DFT results

DFT-r2SCAN predicts that Zr2Pt2Cu2InAl [P-4m2] has a principal component of the electric field gradient at the copper site of 1.04 ×10²¹ V/m², a ηQ(Cu) of 0.43, a magnitude of the Cu quadrupole coupling constant of 5.52 MHz, a highest-frequency Cu NQR line of 2.84 MHz, a principal component of the electric field gradient at the indium site of 0.53 ×10²¹ V/m² and a ηQ(In) of 0.00.

r2SCAN+rVV10 gives PtBaTe [P-6m2] a small-sphere absorption in water over the 400–700 nm range of 11 μm²/μm³ and a small-sphere absorption in water over the 700–1350 nm range of 2.8 μm²/μm³.

DFT-r2SCAN gives SnGaIn₂ [Fm-3m] a mean atomic volume of 25.0 Å³ per atom.

DFT-r2SCAN predicts that MgCaSiO₄ [Pnma] has a pressure derivative of the band gap of 56.1 meV/GPa, a calculated band gap volume deformation potential of -6.81 eV, a calculated volume deformation potential of the minimum direct band gap of -6.81 eV and a K of 121 GPa. When it is measured, the bulk modulus is 113 GPa (olivine, single crystal, 300 K, isothermal, K' fixed at 4, natural sample with minor Fe, high-pressure X-ray diffraction).